{"formula": "rhombohedral AuCrF6", "sg": "R-3, #148", "xc": "DFT (PBEsol)", "theoretical largest spacing between adjacent energy levels near the Fermi level [eV]": 0.931, "theoretical highest occupied to lowest unoccupied eigenvalue gap [eV]": 0.000}
{"formula": "monoclinic Hf2S3SeTe4Zr2", "sg": "Cm, #8", "xc": "rev-vdW-DF2", "N(E) within ~0.4 eV of EF [states/eV per atom]": 0.308, "excess enthalpy over a mechanical mixture of P-3m1 HfZrSe2Te2 and P-3m1 HfZrS2Te2 [meV/atom]": 0.011}
{"formula": "Hf3ZrSe5Te3", "sg": "Cm", "xc": "r2SCAN+D3(BJ)", "heat of formation [eV atom⁻¹]": -1.34}
{"formula": "orthorhombic Br3CaCs", "sg": "Cmcm, #63", "case": "(110) face, t_film = 12.4 Å", "xc": "PET-OMat-S (machine-learned potential)", "E_surf [J/m2]": 0.18}
{"formula": "ZnSiO3", "sg": "Ibam", "xc": "r2SCAN0", "theoretical largest spacing between adjacent energy levels near the Fermi level [eV]": 6.403, "theoretical highest occupied to lowest unoccupied eigenvalue gap [eV]": 6.403}
{"formula": "trigonal HfMo2O8", "sg": "P-3m1, #164", "case": "two-dimensional crystal, 1-layer-thick film", "xc": "r2SCAN+rVV10", "energy of cleavage [J/m2]": 0.48}
{"formula": "La8Ge5As", "sg": "I-4", "case": "neutral Ge vacancy (site 2 of 2), 28-atom cell, from the pure elements", "xc": "MACE-MPA-0 (machine-learned potential)", "ΔEf [eV]": 2.31}
{"formula": "hexagonal CCsFO3Pb", "sg": "P-6m2, #187", "case": "Si_{C}, 1 out of 6", "xc": "SCAN+rVV10", "remark": "doubtful: it includes the strain energy of another functional's geometry", "substitution energy [eV]": -1.68}
{"formula": "orthorhombic Ba3O9PbTi2", "sg": "Amm2, #38", "case": "neutral V_{Ba} (site 2 of 2), 30-atom supercell, referenced to the pure elements", "xc": "SevenNet-0+D3(BJ) (machine-learned potential)", "ΔEf [eV]": 9.18}
{"formula": "L12 Rh3Sc", "case": "(311) face, t_film = 4.7 Å", "xc": "HISS", "remark": "doubtful: it includes the strain energy of another functional's geometry", "E_surf [J/m2]": 2.42}
{"formula": "monoclinic AgScSrTe3", "sg": "P21/m, #11", "xc": "MS2", "harmonic average of the effective mass of holes over crystal directions [mₑ]": 0.363}
{"formula": "orthorhombic HfSbTi2", "sg": "Cmcm, #63", "xc": "SevenNet-0 (machine-learned potential)", "atomic volume [A^3/atom]": 19.7}
{"formula": "monoclinic Mo2S7Sn2Te", "sg": "Cm, #8", "case": "W_{Mo}, 1 out of 6", "xc": "r2SCAN meta-GGA", "length of lattice vector a [Å]": 12.90, "unit-cell parameter b [Å]": 6.991, "lattice parameter c [Å]": 7.542, "⟨d⟩ from the doped site to its 7 NNs [Å]": 2.537, "per-atom volume change ΔV/V0 [%]": 0.264}
{"formula": "NiAu5", "sg": "C2/m", "xc": "EAM (force field)", "remark": "doubtful: it relaxed to a cell whose proportions differ from the given one's by over 8%", "lowest q = 0 optical phonon frequency ν_opt (minus sign if imaginary) [cm⁻¹]": 53.41}
{"formula": "cubic NaO4Ti2", "sg": "Fd-3m, #227", "case": "neutral V_{Na}, 28-atom supercell, referenced to the pure elements", "xc": "PET-OMat-S (machine-learned potential)", "ΔEf [eV]": 1.59}
{"formula": "triclinic AgCuNi2Pd2", "sg": "P-1, #2", "xc": "MVS", "net spin moment [μB per atom]": 0.30}